Compound & Space group & Case & Method & Remark & Result \\
\hline
amorphous InGaZnO$_{4}$ generated with a cooling rate of 270 K/ps & - & O atom (bonded to 2 In and 2 Zn; 3.69 Å from the defect) at interstitial H (charge +1; as a hydroxyl; nearest metals Zn at 2.5 Å, Ga at 2.6 Å, In at 2.6 Å, Zn at 2.9 Å and In at 3.1 Å) & HSE06 on r2SCAN geometries & such values missed their lab check; a learned potential made the glass & ¹⁷O quadrupolar coupling constant C_Q 3.45 MHz \\
rutile TiO$_{2}$ with 1 Ti replaced by Zr in a supercell of 8 formula units & - & (001) epilayer with -2% strain along both in-plane directions, space group C2/m, axes as in undistorted rutile, ordered a ≤ b & r2SCAN+rVV10 & this method missed its lab check; functionals disagree on whether it's polar; r2SCAN+rVV10 missed a lab check of how strain shifts anatase's soft mode; undoped rutile TiO2 comes out much too soft & soft-mode frequency ω$_{s}$ in the a direction 18 cm⁻¹; soft-mode frequency ω$_{s}$ in the b direction 18 cm⁻¹; soft-mode frequency along the c axis 54 cm⁻¹; relative weight of the soft mode in the phonon part of the permittivity (E ∥ a) 0.20; relative contribution of the soft mode to the lattice dielectric constant along b 0.20; soft-mode share of the c-axis lattice permittivity 0.24 \\
AlH(N(CH$_{3}$)$_{2}$)* → Al(N(CH$_{3}$)$_{2}$)* + H* on the Al/Ni-terminated NiAl(110) surface & - & - & harmonic transition-state theory on RPBE//rev-vdW-DF2 & - & log10(k$_{f}$/s⁻¹) at 200 °C 13.0; log10(k$_{f}$/s⁻¹) at 300 °C 13.1; log10(k$_{f}$/s⁻¹) at 400 °C 13.1; log10 k$_{b}$ (s⁻¹ per site, unit coverages) at 300 °C 9.4 \\
Ni$_{2}$LuSi$_{2}$ & I4/mmm & - & r2SCAN + Boltzmann transport & this method missed its lab check & electron mean free path in the a direction at 295 K, as the ρλ product over the electron-phonon resistivity 5.57 nm; electron mean free path λ along c at 295 K, from the ρλ product and the phonon-limited resistivity 6.48 nm; a-axis electron mean free path at 295 K (current-weighted average) 6.66 nm; c-axis electron mean free path at 295 K (current-weighted average) 7.41 nm \\
bare cubic TaN(100), distorted & - & reaction H2 → H* + H* (on the surface's metal atoms), A = 1.54 nm², P = 10 Pa & transition-state theory on r2SCAN+rVV10 & this method missed its lab check on barriers; a structure isn't fully relaxed; assumes that the H is carried off; the ideal slab's distortion is peculiar to this cell & log₁₀ of the net reaction rate per surface site (s⁻¹) at 150 °C, side reactions ignored 1.4; log₁₀ of the net reaction rate per surface site (s⁻¹) at 250 °C, side reactions ignored 1.7; log₁₀ of the net reaction rate per surface site (s⁻¹) at 350 °C, side reactions ignored 1.9; log₁₀ of the net reaction rate per surface site (s⁻¹) at 450 °C, side reactions ignored 2.0 \\
c-BN & - & B vacancy defect, q = 0, S = 3/2, approximately T$_{d}$ symmetry & PBEsol on HSE06 geometries & such values missed their lab check; not corrected for spin contamination; values under 150 MHz may be the supercell's & spin-spin contribution to the zero-field splitting D -1 MHz; spin-spin ZFS parameter abs(E$_{SS}$) 0.00 MHz \\
gas-phase reaction Li(acac) → Li + acac & - & acac: acetylacetonato & a collision-limit estimate on ωB97M(2)//PBE0-D3(BJ) & not checked against measurements & maximum possible log10 k∞ at 200 °C, k∞ in s⁻¹ -35.1; maximum possible log10 k∞ at 300 °C, k∞ in s⁻¹ -26.0; maximum possible log10 k∞ at 400 °C, k∞ in s⁻¹ -19.5 \\
AlAs & - & C dopant on an As site, charge -1, atom: Al with 1 C at 2.01 Å and 3 As at 2.53 Å, 2.0 Å from the defect & r2SCAN meta-GGA & - & QTAIM atomic charge of Al in the ground state 2.06 e; change in Al Bader charge relative to the perfect crystal 0.07 e \\